DFT results

formula, symmetry, functional, result
LuS2, No. 129, DFT (r2SCAN), reflectance contrast between polarisations at 633 nm 56 points
ZnIn5Sn2O12, No. 24, DFT (r2SCAN), reflectance contrast between polarisations at 633 nm 0 points; average interband ε_2 from 800 to 2500 nm 0.6; mean absorption cross section per unit volume of a small sphere in water at wavelengths from 700 to 1350 nm 27.4 μm² per μm³; mean absorption cross section per unit volume of a small sphere in water at wavelengths from 400 to 700 nm 0.8 μm² per μm³